{"formula": "Sc6CdIn", "sg": "P-6m2", "case": "neutral Cd-on-Sc antisite (site 2 of 2), 24-atom cell, from the pure elements", "xc": "r2SCAN meta-GGA", "remark": "doubtful: it includes the strain energy of another functional's geometry", "energy of formation [eV]": -0.2}
{"formula": "CSi7", "sg": "No. 115", "case": "neutral missing C atom, 32-atom cell, C-rich growth conditions", "xc": "r2SCAN meta-GGA", "energy of formation [eV]": 1.0}
{"formula": "ordered Ge1.5Si1.5N4", "sg": "No. 174", "case": "neutral H interstitial defect, supercell size: 28 atoms, reference: pure elements", "xc": "r2SCAN meta-GGA", "remark": "doubtful: it includes the strain energy of another functional's geometry", "energy of formation [eV]": 3.0}
{"formula": "WMoO2S2", "sg": "P-6m2", "case": "neutral Mo vacancy, 24-atom cell, from the pure elements", "xc": "vdW-DF-C09", "remark": "doubtful: it includes the strain energy of another functional's geometry", "energy of formation [eV]": 4.9}
{"formula": "GeSi4", "sg": "Cm", "case": "neutral Li interstitial, 30-atom cell, Si-rich", "xc": "DFT (PBE)", "energy of formation [eV]": 0.4}
{"formula": "ordered W0.5Mo0.5SeTe", "sg": "No. 187", "case": "neutral missing Se atom, -0.75% biaxial strain in the (0001) plane of the ordered structure, 24-atom supercell, referenced to the pure elements", "xc": "r2SCAN+rVV10", "remark": "doubtful: it includes the strain energy of another functional's geometry", "energy of formation [eV]": 3.4}
{"formula": "ordered In0.8Al0.2P0.8As0.2", "sg": "No. 8", "case": "neutral Al-on-In antisite (site 3 of 4), supercell size: 30 atoms, reference: pure elements", "xc": "DFT (PBEsol)", "energy of formation [eV]": -0.6}
{"formula": "CoNi3Si8", "sg": "No. 221", "case": "neutral missing Ni atom, supercell size: 24 atoms, reference: pure elements", "xc": "MACE-MPA-0 (machine-learned potential)", "energy of formation [eV]": 2.5}
{"formula": "Cu3TeS3Cl", "sg": "No. 160", "case": "neutral missing Te atom, supercell size: 32 atoms, reference: pure elements", "xc": "r2SCAN meta-GGA", "energy of formation [eV]": 1.8}
{"formula": "CaMgH4", "sg": "P21/m", "case": "neutral Ca vacancy, 24-atom cell, from the pure elements", "xc": "r2SCAN meta-GGA", "remark": "doubtful: it includes the strain energy of another functional's geometry", "energy of formation [eV]": 3.8}
{"formula": "MgZnSiO4", "sg": "No. 74", "case": "neutral missing Si atom, supercell size: 28 atoms, reference: pure elements", "xc": "rVV10", "remark": "doubtful: it includes the strain energy of another functional's geometry", "energy of formation [eV]": 11.5}
{"formula": "Mg2Mn2N", "sg": "P4/mmm", "case": "neutral Mn vacancy (10-fold site), 30-atom cell, from the pure elements", "xc": "SevenNet-l3i5 (machine-learned potential)", "remark": "not the ground state", "energy of formation [eV]": 1.0}